Computed values

Q: What does PET-MAD-S 1.6 (machine-learned potential) give for titanium orthosilicate (space group F-43m) (sheared by +3.6% between the [110] and [001] axes) (remark: without LO-TO splitting)?
A: The highest Γ-point phonon frequency is 1058 cm^-1.

Q: What does PBEsol give for GeSi3O8 (space group Pmmm) (sheared by +1.5% between the [001] and [100] axes) (remark: without LO-TO splitting)?
A: The highest Γ-point phonon frequency is 913 cm^-1.

Task: estimate the PET-MAD-S 1.6 (machine-learned potential) result for a sheet of HfSnSe4 (constrained to the HfSnS4 lattice) (remark: without LO-TO splitting).
Answer: highest Γ-point phonon frequency 261 cm^-1

Task: estimate the rVV10 result for romarchite (tin(II) oxide) (-1% biaxial strain parallel to (001)) (remark: without LO-TO splitting).
Answer: highest Γ-point phonon frequency 446 cm^-1